{"compound": "CdHgS₃Zn", "space_group": "P3m1", "method": "DFT (LDA)", "remark": "doubtful: the gap is so narrow that the bands may be inverted", "hole conductivity effective mass (directional harmonic mean) [m_0]": 0.091}